A neutral vacancy on the Se sublattice (site 2 of 5) in monoclinic ordered CdSe0.875Te0.125 (space group Pm) (32-atom cell) was studied in HISS, where its calculated widest gap near the Fermi level equals 2.301 eV and its calculated gap between filled and empty levels equals 2.301 eV.
Within PBEsol, a Mo substitutional on Sc (site 3 of 3) in monoclinic Sc5S6 (space group C2/m) (1 in 15) is found to have a substitution energy of 3.97 eV.
Within r2SCAN, a vanadium substitutional on Mn (next to 4 Co and 4 Mn) in cubic Mn2CoAl (space group F-43m) (1 in 16) (remark: doubtful) is found to have a substitution energy of -0.30 eV.
Within HSE06, a Zn substitutional on Si in β-cristobalite SiO2 (space group I-42d) (1 in 8) is found to have a lattice constant a of 4.924 Å, a lattice constant c of 7.723 Å, a mean distance from the doped site to its 4 nearest neighbours of 1.894 Å and a change in volume per atom of 1.552 %.